First-principles data

[r2SCAN meta-GGA] MgWAg2 (Pmma): net spin moment = 0.00 μ_B/atom
[r²SCAN+D4] Nb2WO5I6 (C2): net spin moment = 0.00 μ_B/atom
[r²SCAN+rVV10] rhodium niobium oxide (RhNb2O7) (Pnna) (remark: the magnetic order is undecided): net spin moment = 0.10 μ_B/atom
[r2SCAN meta-GGA] platinum silver oxide (Pt3AgO) (C2/m) (remark: the magnetic order is undecided): net spin moment = 0.01 μ_B/atom
[r²SCANh] Be2B2O5 (C2): net spin moment = 0.00 μ_B/atom
[HSE06 hybrid DFT] indium aluminum arsenide (In3Al5As8) (C2): net spin moment = 0.00 μ_B/atom
[r²SCAN+rVV10] Fe(CH6N3)2(SO4)2F (C2/c): net spin moment = 0.00 μ_B/atom
[r²SCAN+U] strontium copper technetium oxide (Sr7Cu4Tc6O21) (P-1): net spin moment = 0.00 μ_B/atom
[r2SCAN meta-GGA] cadmium gallium oxide (CdGa2O2) (C2/m): net spin moment = 0.00 μ_B/atom
[r2SCAN meta-GGA] manganese cobalt silicide (Mn3CoSi4) (R3): net spin moment = 0.78 μ_B/atom
[r2SCAN meta-GGA] lanthanum nickel nitride (La2NiN3) (Immm): net spin moment = 0.17 μ_B/atom
[r²SCAN+rVV10] zirconium tin tungsten nitride (ZrSnW2N6) (P3): net spin moment = 0.00 μ_B/atom